{"compound": "SrGe₂Bi", "space_group": "P4/mmm, #123", "method": "WC", "mean density of states in a window of roughly ±0.2 eV centred on E_F [states/eV per atom]": 0.591}
{"compound": "TiHfW2N4", "space_group": "Pmm2", "method": "rSCAN", "mean density of states in a window of roughly ±0.2 eV centred on E_F [states/eV per atom]": 0.245, "spin polarization around the Fermi energy [%]": -25.99, "largest atomic spin magnetic moment [μ_B]": 0.211}